First-principles data

With ωB97X-D3(BJ), we obtain for gaseous TiF⁻ (triplet, anion of: titanium monofluoride) a zero-point energy correction of 0.035 eV and a harm. freq. of 563 cm-1. Calculations on Si_C in 4H-SiC (#186) (4H polytype, charge 0, on the C site with 4 Si at 1.89 Å, atom: Si with 4 C at 1.90 Å, 3.2 Å from the defect) with HSE06 ΔSCF on r2SCAN geometries (remark: such values missed their lab check; the frozen core may make Si's shifts 10 to 20% too large) yield a Si 2p BE shift referenced to the same crystallographic site in the pristine host of 0.13 eV and a ΔEB(Si 2p) relative to the perfect-crystal Si site average of 0.11 eV. Calculations on the reaction O-H* + MoCl5 → O-MoCl4* + HCl at a full inhibitor layer of phenylphosphonic acid (bound by PhPO3H2 + OH* → PC6H6O3* + H2O; 3.4 per nm²) on non-crystalline SiO2 with 4.1 surface OH groups per square nanometer (1.45 nm² cell) with HSE06-D3(BJ)//r2SCAN+rVV10 (remark: not checked against measurements; from a constrained structure, not a true saddle; one patch of a glass that a learned potential made; the slab has a lower form) yield an apparent activation energy relative to the separated reactants of 3.75 eV, an energy barrier with respect to the adsorbed state of 4.51 eV and a ΔE‡ shift of the TS level by the inhibitor (inhibited − uninhibited, best site on each) of 4.26 eV. With PBEsol + defect scattering theory, we obtain for B_Si in TiSi2 (#70) (with a the shortest axis and c the longest) (remark: not checked against measurements; another form has nearly the same energy) a direction-averaged residual resistivity per atomic percent in the dilute limit of 1.35 μΩ cm per at.%. Calculations on ZrO2 in the tetragonal P42/nmc phase with 12.5% lutetium and 12.5% niobium substitution on the cation sublattice (stress-free, one quasi-random Zr24Lu4Nb4O64 cell) with DFT-HSE06 (remark: the same calculation in r2SCAN+rVV10 missed its lab check) yield a mean static k value at fixed strain of 37.0, an ε_min^S (static, smallest principal value) of 22.1, an intermediate principal clamped static permittivity ε^S of 43.6 and a greatest principal value of the static relative permittivity tensor at zero strain change of 45.2. Calculations on an In atom (neighbours O at 2.05, 2.05, 2.08 and 2.10 Å; nearest metal Zn at 3.06 Å; 2.52 Å from the defect) at an O vacancy (charge +1; the missing O was bonded to 4 In; nearest metals In at 1.9 Å, In at 2.0 Å, In at 2.5 Å, Zn at 2.9 Å and In at 3.0 Å) in amorphous In-Zn oxide (In:Zn = 1:2) with HSE06 on r2SCAN geometries (remark: not checked against measurements; a learned potential made the glass; it may ionize in a larger cell; this method's Ga and In couplings were 30 to 70% too small in two measured radicals; the isotropic part lacks core polarization; this form is never the stable one in HSE06) yield an isotropic hyperfine constant A_iso of ¹¹⁵In of 43.0 MHz, a ¹¹⁵In hyperfine coupling tensor principal component (smallest in magnitude) of 40.0 MHz, a principal value of A(¹¹⁵In) with the second-largest magnitude of 40.8 MHz and a principal ¹¹⁵In hyperfine coupling constant of greatest magnitude of 48.2 MHz. With DFT-r2SCAN, we obtain for an In atom (neighbours O at 2.05, 2.09, 2.12, 2.21 and 2.36 Å; nearest metal Ga at 3.34 Å; 2.26 Å from the defect) at an O vacancy (charge +1; the missing O was bonded to 3 In; nearest metals In at 1.9 Å, In at 2.2 Å, In at 2.3 Å, Ga at 3.0 Å and Zn at 3.1 Å) in amorphous In-Ga-Zn-O (In:Ga:Zn = 4:2:3) (remark: a learned potential made the glass; it may ionize in a larger cell; this form is never the stable one in HSE06) an integrated s spin density within the atom's PAW sphere of 0.011 electrons, a np↑ − np↓ within the atomic PAW sphere of 0.010 electrons and a net spin of d character in the atom's projector augmented-wave sphere of 0.005 electrons. Calculations on H transfer from adsorbed CH3OH to adsorbed acac, giving Hacac* + CH3O*, on Ir(111) (Hacac: acetylacetone (enol), acac: acetylacetonate) with RPBE//rev-vdW-DF2 (remark: not checked against measurements) yield a ΔE of reaction with adsorbates at infinite separation of 0.51 eV. Calculations on gaseous Al(SH)3 (name: tris(sulfanyl)aluminium) with binary-encounter-Bethe (BEB) theory on Hartree-Fock orbitals with an ωB97M-V threshold (remark: not checked against measurements) yield a σ_ion (total, electron impact, 12 eV) of 0.821 Å², a σ_ion (total, electron impact, 15 eV) of 3.04 Å², a σ_ion (total, electron impact, 20 eV) of 6.83 Å², a σ_ion (total, electron impact, 30 eV) of 11.3 Å², a σ_ion (total, electron impact, 50 eV) of 14.3 Å² and a σ_ion (total, electron impact, 70 eV) of 14.4 Å². With r2SCAN-D4//ωB97X-D3(BJ), we obtain for the gas-phase protolysis Ru(EtCp)(dmpd) + HCl → Ru(EtCp)Cl + Hdmpd (Hdmpd: 2,4-dimethyl-1,3-pentadiene, dmpd: 2,4-dimethylpentadienyl) (remark: the same calculation in ωB97M-V missed its lab check on activation energies) a relative enthalpy ΔH of the singlet TS in step 2 of 2 at 298 K (separated reactants as zero) of 37.7 kJ mol⁻¹. Calculations on cubic zinc-blende GaN with 33.3% of the cations substituted by Mg and 16.7% by Nb (stress-free, one quasi-random Ga24Mg16Nb8N48 cell) with r2SCAN+rVV10 yield a N effective coordination number of 3.8 and an average bond length of N of 1.983 Å. With ωB97M-V//ωB97X-D3(BJ), we obtain for gaseous Mo(CO)(CNMe) (name: carbonyl(methyl isocyanide)molybdenum) (remark: a ground state's spin is unsure) a cation relaxation energy (E_relaxed − E_neutral geometry) of -0.96 eV. Calculations on an O atom (neighbours Zn at 1.97 Å (which has 4 O), In at 2.16 Å (5 O), In at 2.21 Å (4 O), In at 2.29 Å (6 O); 2.87 Å from the defect) at an O vacancy (charge +1; the missing O was bonded to 3 In and 2 Zn; nearest metals In at 2.4 Å, Zn at 2.4 Å, In at 2.5 Å, Zn at 2.5 Å and In at 2.6 Å) in amorphous In-Ga-Zn-O (In:Ga:Zn = 4:1:1) with LAK on r2SCAN geometries (remark: a learned potential made the glass; it may ionize in a larger cell; this form is never the stable one in HSE06) yield an integrated s spin density within the atom's PAW sphere of 0.008 electrons and a np↑ − np↓ within the atomic PAW sphere of 0.059 electrons. Calculations on gaseous Ir(iPr-amd)(CO)2 (iPr-amd: N,N'-diisopropylacetamidinato) with PBE0-D3(BJ) yield a shortest Ir-N distance, centre to ligand of 2.070 Å, a longest Ir–N distance from central atom to ligand of 2.076 Å, a d(Ir-C), centre to ligand of 1.840 Å, an intrinsic atomic orbital charge on the central Ir of 0.49 e and a Bader charge of the central Ir atom of 0.75 e. With DFT-PBEsol, we obtain for a single Ru self-diffusion hop by the vacancy mechanism in AlRu (#221) (2.98 Å jump with fractional vector 1, 0, 0) (remark: not checked against measurements) a migration energy Em of 2.19 eV. With transition-state theory on r2SCAN-D4//PBE0-D3(BJ), we obtain for the gas-phase reaction TiCp2(OtBu)2 → TiCp2(OH)(OtBu) + Me2C=CH2 (remark: not checked against measurements) a log10 k_uni (s⁻¹) in the high-pressure limit at 200 °C of -9.6, a log10 k_uni (s⁻¹) in the high-pressure limit at 300 °C of -5.5 and a log10 k_uni (s⁻¹) in the high-pressure limit at 400 °C of -2.6. Calculations on Al on Si's site next to a vacancy of N in Si2N2O (Cmc21) (charge -1, spin 1/2, about C1 symmetry, nucleus: Al with 1 O at 1.73 Å and 2 N at 1.85 to 1.86 Å, part of the defect, 2.69 Å from the atom with the most spin) with DFT-HSE06 (remark: the isotropic part lacks core polarization) yield a smallest-magnitude principal component of A(²⁷Al) of -29.0 MHz, a ²⁷Al principal hyperfine constant Aii (middle in magnitude) of -44.7 MHz and a largest-magnitude principal value of the ²⁷Al hyperfine tensor of -45.0 MHz. Calculations on a Si dangling bond (backed by three C) near the interface of Al2O3 on 4H-SiC(0001) (0.9 Å into the 4H-SiC from interface 1, the Si face, (0001), of 4H-SiC against Al2O3, total charge +1, reaction: among the atoms of Si-H + H in a bond of the channel, a step that breaks C-H, Si-H and Al-O and forms O-H) with DFT-HSE06 (remark: one path at one site in one model; an end point may not be fully relaxed; not checked against measurements) yield an energy of the initial state relative to the neutral dangling bond alone, H2 in the gas and a hole at the valence edge of 4H-SiC of -1.16 eV. Calculations on the first transition state in the aqueous cleavage of the Si-N bond of Si(NH2)2(OH)-NHSiH3 (a cluster model of silicon nitride) by acetic acid (3 further explicit waters, etchant at 1 mol/L, associative path; at this point: Si-O forms) with ωB97M-V/SMD//B3LYP-D4 yield a WBI of the Si–N bond to the leaving group of 0.78, an IAO charge on the central Si atom of 1.78 e, a partial charge on the leaving nitrogen from intrinsic atomic orbital analysis of -1.19 e and a WBI(Si–O, forming) of 0.19. Calculations on NdGaO3 perovskite (stress-free, space group Pnma, pseudocubic axes a ≤ b ≤ c) with PBEsol on r2SCAN+rVV10 geometries (remark: not checked against measurements) yield a mean Born effective charge Z*aa of Nd of 3.89 e, a mean Nd BEC along b of 4.17 e, an average dynamical effective charge of neodymium in the c direction of 4.17 e, a mean Born effective charge Z*aa of Ga of 3.35 e, a mean Ga BEC along b of 3.32 e and an average dynamical effective charge of gallium in the c direction of 3.32 e. Calculations on solid Ga(py)Br3 (molecular crystal, space group P21/c, 4 formula units per primitive cell) with PBE0-D4//rev-vdW-DF2 (remark: the same calculation in rev-vdW-DF2 missed its lab check on differences between like compounds) yield a vibrationless sublimation energy Δ_subE at 0 K of 123.4 kJ mol⁻¹, a subl. enthalpy (298 K, ΔE_static − 2RT approximation) of 118.4 kJ mol⁻¹ and a D4 dispersion correction to the static sublimation energy of 98.2 kJ mol⁻¹. With CCSD(T)//ωB97X-D3(BJ), we obtain for the gas-phase dissociative ionization e⁻ + TeMe2 → TeMe⁺ + CH3 + 2 e⁻ (remark: not checked against measurements) a minimum energy thermochemically required for the reaction at 0 K of 10.52 eV. Calculations on CaF2 (#225) (fluorite-type structure, in tension along [110], other stresses relaxed) with DFT-r2SCAN yield a minimum eigenvalue of the acoustic tensor at 7.5% tensile strain of 20.3 GPa and a minimum eigenvalue of the acoustic tensor at 10% tensile strain of 14.0 GPa. Calculations on N_O in amorphous Ga-Zn oxide (Ga:Zn = 1:5) (at an O site originally bonded to Zn at 1.93 Å, Zn at 1.95 Å, Zn at 1.95 Å, Zn at 2.02 Å) with HSE06 (relaxed in HSE06) (remark: a learned potential made the glass; not checked against measurements, and a related check on crystals missed; one site in one model) yield an energy of reaction of ½N2 with the oxygen vacancy of charge 0 to give a filled site of charge -1 (Fermi level at the bottom of the conduction band, negative if energetically favourable) of -0.12 eV and an energy of reaction of ½N2 with the oxygen vacancy of charge +2 to give a filled site of charge -1 (Fermi level at the bottom of the conduction band, negative if energetically favourable) of -2.25 eV.